Simulation summary

formula, symmetry, theory, spin-spiral energy gain over the lowest collinear state [meV per magnetic atom], magnitude of the spin-spiral wave vector q [° per nm], departure from collinearity between the closest mutually rotated neighbouring moments in the spiral [deg]
Ti5FeSb3, P63/mcm, r2SCAN, 0.0, 0, 0.00